Calculated properties

| Crystal | System | Functional | Remark | Result |
|---|---|---|---|---|
| α-phase Ga₂O₃ (space group R-3c) with 3.12% of the Ga atoms replaced by Ge (1.3×10²¹ cm⁻³) | periodic array of neutral dopants, at the undoped r2SCAN lattice, no spin-orbit coupling | r2SCAN meta-GGA | not checked against measurements | electron–dopant scattering potential (rms matrix element × cell volume) for states 0.70 Å⁻¹ apart and 1.31 eV from the band edge 63 eV Å³ |
| clean AlN(101̄0) surface | ordered monolayer of the phosphonic acid C2H7O3P (R-PO(OH)2 → RPO3H* + H*, R = ethyl, H* on a surface anion), 2.59 molecules per nm², 2 per cell | rev-vdW-DF2 | this kind of calculation missed its lab check; such changes were mostly too negative; protons moved, so the layer isn't quite the equation's product | work function change upon coating (vacuum level shift, no band bending) 0.59 eV |
| Ge(100)-(2×1):Br with one Br on each dimer atom | etch step (*Ge)2(*GeBr)GeBr + Br(g) → Ge-Br-Ge, with the radical bridging the two atoms whose bond has parted (Br• breaking the Ge-Ge dimer bond), 1.28 nm² cell | HSE06-D3(BJ)//r2SCAN+rVV10 | not checked against measurements; without the halogen atom's spin-orbit coupling | reaction energy from the separated reactants to the product -0.88 eV |
| 4H-silicon carbide | sulfur-sulfur pair (S(C)–S(C)), 4H polytype, charge +1, spin 1/2, on the hexagonal site of C and the quasi-cubic site of C, about Cs symmetry | r2SCAN on HSE06 geometries | - | total spin population on the C atoms 0.30 electrons; total spin population on the S atoms 0.02 electrons; total spin population on the Si atoms 0.68 electrons |
| ZrO₂ + 6.25 at.% Ca (cation basis), orthorhombic Pbca, antipolar, with 3.12% of O sites empty to balance the dopant charge | clamped to the polar phase's (111) plane at -2% biaxial strain, in its own lowest orientation, one quasi-random Zr30Ca2O62 cell | r2SCAN meta-GGA | not checked against measurements | smallest of the three pseudocubic lattice parameters 5.039 Å; bpc (apc ≤ bpc ≤ cpc) 5.120 Å; longest edge of the pseudocubic cell 5.236 Å |
| the aqueous cleavage of the Si-C bond of Si(OH)3-CH3 (a cluster model of a low-k organosilicate) by HF2⁻ | 1 further explicit water, etchant at 1 mol/L, associative path | ωB97M-V/SMD//B3LYP-D4 | this method missed its lab check; B3LYP-D4 and ωB97M-V disagree, so the saddle may be misplaced; with so few waters the barrier may be far off | ΔG‡ at 25 °C (maximum rise in G from the reactants or any prior minimum) 147.5 kJ/mol; log10(k_Eyring/s⁻¹) per bond at 25 °C with 1 mol/L etchant -13.0; log10 k_Eyring (second order, per bond, k in L mol⁻¹ s⁻¹, dilute limit, 25 °C) -13.0 |
| CuCl₂(001) surface | reaction Cu(acnac)* + Cl* → Cu vacancy + CuCl(acnac)(g) (acnac = 4-iminopent-2-en-2-olate) at a top Cu atom (originally bonded to 4 Cl), 1.67 nm² cell | rev-vdW-DF2//r2SCAN+rVV10 | not checked against measurements; a lower magnetic state may exist; its electronic state is in doubt | ΔE_des of the etch product 2.04 eV |
| reaction chd* → cyclo[CH2CHCHCHCHCH]* + H* on Ir(111) precovered with 1.9 hfac per nm² | 1.61 nm² cell, chd: 1,3-cyclohexadiene, hfac: hexafluoroacetylacetonate | rev-vdW-DF2 | this method missed its lab check on clean surfaces' barriers; any barrier to entering the layer is left out | apparent activation energy relative to the gas-phase reactant -2.05 eV |
| gas-phase dissociation AlMe3(thf) → AlMe3 + THF | thf: tetrahydrofuran | CCSD(T)//ωB97X-D3(BJ) | not checked against measurements | bond dissociation energy at 0 K 1.01 eV |
| monoclinic hafnium oxide | yttrium-sulfur pair (Y(Hf)–S(O)), charge 0, spin 1/2, on the O site with 3 Hf at a mean 2.08 Å, about C1 symmetry, nucleus: S with 2 O at 2.35 to 2.56 Å, 3 Hf at 2.44 to 2.76 Å and 1 Y at 2.90 Å, part of the defect and with the most spin | PBEsol on HSE06 geometries | this charge is never the stable one | ³³S nuclear quadrupole coupling constant -27.7 MHz; spin density integrated over the atom's Voronoi cell 0.504 electrons |
| dried amorphous SiO₂ substrate with exposed, strained silicon sites and 1.4 × 10¹⁴ free OH groups per cm² | C atom (bonded to 2 H, O and C; one of 3 alike) of intact adsorbed (3-aminopropyl)triethoxysilane, coverage 0.69 per nm² | r2SCAN ΔSCF on r2SCAN+rVV10 geometries | its lab check passed, but had no case like this; one small patch, and a learned potential made the glass; the surface is metastable, as it has a lower form | binding energy Eb of the carbon 1s level with respect to the vacuum level of the surface without adsorbates (calibrated to one measured line) 292.63 eV |
| Zn_i near the amorphous SiO₂/amorphous InGaZnO₄ interface, model 2 | 3.9 Å into the amorphous SiO2 from interface 2, bonded to 3 O at charge +2, unbonded at charge 0 | HSE06 hybrid DFT | one site in one model; this method missed its lab check | isotropic HFCC (67Zn) of the atom with the largest spin population, charge state +1 1699.8 MHz |